Simulation summary

Q: What does transition-state theory on r2SCAN+rVV10 give for the reaction Mo(cht)(CO)3 → C10H7MoO3* + H* (by C-H scission, on the surface's metal atoms; Mo(cht)(CO)3 = tricarbonyl(cycloheptatriene)molybdenum) at a full inhibitor layer of trimethoxy(propyl)silane (bound by Si(nPr)(OMe)3 → SiC5H13O2* + CH3O*; 1.7 per nm²), less one molecule per cell, on bare TiN(100) (1.78 nm² cell, gas at 10 Pa) (remark: not checked against measurements; assumes that the H is carried off; from a constrained structure, not a true saddle; its electronic state is in doubt; with estimated vibrations)?
A: The log10 of the net rate per site in s⁻¹ at 150 °C, for this reaction in the absence of competing ones is -9.3, the log10 of the net rate per site in s⁻¹ at 250 °C, for this reaction in the absence of competing ones is -5.1 and the log10 of the net rate per site in s⁻¹ at 350 °C, for this reaction in the absence of competing ones is -2.3.